Calculated properties

Within r²SCAN+rVV10, the (0 0 1) face of NiO$_5$Ti$_2$ [Cmcm] (9.8 Å film) is found to have an electron affinity χ of 3.45 eV. Within HSE06 hybrid DFT, the (11-20) surface of Al2PSb [R3m] (10.3 Å film) is found to have an electron affinity χ of 4.33 eV. The (10-10) surface of LiRhS2 [P-3m1] (6.2 Å film) was studied in HSE06 hybrid DFT, where its electron affinity χ equals 5.22 eV. The (010) surface of In4GaAs4Sb [Cm] (8.6 Å film) was studied in DFT (PBEsol), where its electron affinity χ equals 3.97 eV. Within mBEEF, the (11$\bar{2}$0) face of CN$_2$Zn [R$\bar{3}$m] (9.7 Å film) is found to have an electron affinity χ of 3.40 eV. A sheet of AlB$_2$N$_3$ was studied in r²SCAN+D3(BJ)-ATM, where its electron affinity χ equals 1.28 eV. The (11-20) surface of CsScCdBr6 [P312] (10.5 Å film) was studied in r2SCAN meta-GGA, where its electron affinity χ equals 3.79 eV. Within r²SCAN+D4, the (11$\bar{2}$0) face of HgO$_2$Zn [R$\bar{3}$m] (9.6 Å film) is found to have an electron affinity χ of 4.22 eV. The (0 1 0) face of LuO$_4$Y [Cm] (3.6 Å film) was studied in HSEsol+SOC, where its electron affinity χ equals 1.64 eV. Within DFT-LDA, the (001) surface of PdAsS [P213] (11.8 Å film) is found to have an electron affinity χ of 5.24 eV. The (1 1 0) face of cubic F$_2$Hg (21.5 Å film) was studied in r2SCAN meta-GGA, where its electron affinity χ equals 6.10 eV. Within HLE16, a sheet of GaHgITe (remark: doubtful) is found to have an electron affinity χ of 4.99 eV.